DFT results

Calculations on a neutral Pt-site vacancy in Pt2Sc2O7 (Fd-3m) (μ_Pt at the Pt-rich limit) with r2SCAN yield a formation energy before geometry optimization of 8.00 eV.

Calculations on a neutral Ni-site vacancy in Co2NiIrAl4 (R-3m) (μ_Ni at the Ni-rich limit) with r2SCAN yield a formation energy before geometry optimization of 1.95 eV.

Calculations on a neutral Ge-site vacancy in Ta5GeB2 (I4/mcm) (μ_Ge at the Ge-rich limit) with r2SCAN yield a formation energy before geometry optimization of 5.16 eV.

With r2SCAN, we obtain for a neutral Ca-site vacancy in CaMgGeO4 (Pnma) (μ_Ca at the Ca-rich limit) a formation energy before geometry optimization of 12.07 eV.

With r2SCAN, we obtain for a neutral Pd vacancy in Cr3PdN (P-4m2) (Pd-rich) a formation energy before geometry optimization of 2.35 eV.

With r2SCAN, we obtain for a neutral Y-site vacancy in Y3Mg3PdGa2 (P-62m) (μ_Y at the Y-rich limit) a formation energy before geometry optimization of 3.71 eV.

Calculations on a neutral Mo-site vacancy in Ba2MoO5 (Pna21) (μ_Mo at the Mo-rich limit) with r2SCAN yield a formation energy before geometry optimization of 17.47 eV.

With r2SCAN, we obtain for a neutral Si-site vacancy in kyanite (Al2SiO5) (P-1) (Wyckoff 2i, x = 0.21, y = 0.7, z = 0.07, silicon-rich growth) a formation energy before geometry optimization of 15.59 eV and a change in net magnetic moment of 2 μB.

With r2SCAN, we obtain for a neutral Al-site vacancy in Co5GaAl2B2 (P4/mbm) (μ_Al at the Al-rich limit) a formation energy before geometry optimization of 3.28 eV.

Calculations on a neutral Bi vacancy in half-Heusler MgNiBi (F-43m) (Bi-rich) with r2SCAN yield a formation energy before geometry optimization of 3.28 eV.

Calculations on a neutral Cd-site vacancy in Ag3BiCd2O6 (C2/m) (μ_Cd at the Cd-rich limit) with r2SCAN yield a formation energy before geometry optimization of 5.60 eV.

With r2SCAN, we obtain for a neutral Si vacancy in Ba3Ca2Si2N6 (C2/c) (Si-rich) a formation energy before geometry optimization of 10.70 eV and a change in net magnetic moment of 2 μB.

With r2SCAN, we obtain for a neutral Nb-site vacancy in CuNbO3 (C2/m) (4h position, fractional coordinates 0, 0.2, 0.5, under niobium-rich conditions) a formation energy before geometry optimization of 16.27 eV.

With r2SCAN, we obtain for a neutral C vacancy in Ba2Y(CO3)2F3 (Pbcn) (C-rich) a formation energy before geometry optimization of 10.06 eV and a change in net magnetic moment of 0.0 μB.

With r2SCAN+rVV10, we obtain for a neutral Bi-site vacancy in Bi2MnTe4 (R-3m) (μ_Bi at the Bi-rich limit) a formation energy before geometry optimization of 2.60 eV.

Calculations on a neutral Ca-site vacancy in LiCa3OsO6 (R-3c) (μ_Ca at the Ca-rich limit) with r2SCAN yield a formation energy before geometry optimization of 7.97 eV.

Calculations on a neutral Ge vacancy in Hf3Cu4Ge2 (P-62m) (Ge-rich) with r2SCAN yield a formation energy before geometry optimization of 3.45 eV.

With r2SCAN, we obtain for a neutral Se vacancy in P2Se2O9 (Cc) (site 4a at 0.03 0.46 0.04, Se-rich) a formation energy before geometry optimization of 7.89 eV and a change in net magnetic moment of 2 μB.

With r2SCAN+rVV10, we obtain for a neutral Al vacancy in CuAlTe2 (I-42d) (Al-rich) a formation energy before geometry optimization of 2.85 eV.

Calculations on a neutral Ru-site vacancy in Ba2HoRuO6 (Fm-3m) (μ_Ru at the Ru-rich limit) with r2SCAN yield a formation energy before geometry optimization of 12.70 eV.

With r2SCAN, we obtain for a neutral Ti vacancy in TiSnO4 (Cmmm) (Ti-rich) a formation energy before geometry optimization of 17.92 eV and a change in net magnetic moment of 2 μB.

With r2SCAN+rVV10, we obtain for a neutral Te-site vacancy in PbSn3Te4 (Cmmm) (Wyckoff 4i, x = 0, y = 0.25, z = 0, tellurium-rich growth) a formation energy before geometry optimization of 2.91 eV.